When MnNiSe3S (space group Cm, #8) is calculated with rev-vdW-DF2, the ρ_calc is 5.832 g cm⁻³, the mean NN distance is 2.350 Å, the unit-cell parameter a is 11.92 Å, the length of lattice vector b is 3.483 Å, the unit-cell edge length c is 6.084 Å and the lattice parameter β (conventional cell) is 120.4 deg.
When Al-site Ga (GaAl) in YAlGeO5 (space group Pbam, #55) (1 in every 4 substituted) is calculated with GGA-PBEsol, the theoretical largest energy gap near the Fermi level is 3.852 eV and the theoretical E_gap (HOMO-LUMO) is 3.852 eV.
When ZnSiO3 (space group Ibam) is calculated with HSE, the unit-cell parameter a is 9.399 Å, the length of lattice vector b is 10.90 Å and the unit-cell edge length c is 5.470 Å.
When Te-site S (STe) in rock-salt gallium telluride (1 in every 27 substituted) is calculated with N12 (remark: doubtful), the electronic DOS in a window of about ±0.4 eV centered on the Fermi energy is 0.444 states/eV per atom.
When AuCuSn2 (space group R-3, #148) is calculated with GGA-PBEsol, the heat of formation is -0.13 eV/atom.
We ran r2SCAN+D3(BJ) on a neutral Te vacancy (6-fold site) in Pd2Te3 (space group R-3m) (35-atom cell) and found that its electronic DOS in a window of about ±0.4 eV centered on the Fermi energy is 0.526 states/eV per atom.
When Ti2CoNiGe2 (space group Pmc21, #26) is calculated with DFT-LDA (remark: doubtful: it includes the strain energy of another functional's geometry), the heat of formation is -0.72 eV/atom.
When the (11-20) surface of CaZnSbH (space group R3m) (8.6 Å film) is calculated with GGA-PBEsol, the theoretical minimum vertical band gap is 1.080 eV.